We ran GGA-PBEsol on In substituting for Si in SiGe2C [P-4m2] (1 in 8) and found that its substitution energy is 1.45 eV.
We ran r2SCAN+D3(BJ) on selenium-site iodine (ISe) (next to 3 Hf) in ordered Hf0.5Zr0.5SeTe [P3m1] (1/8 substitution) (remark: doubtful) and found that its density of states within about 0.4 eV of the Fermi level is 0.217 states/eV per atom.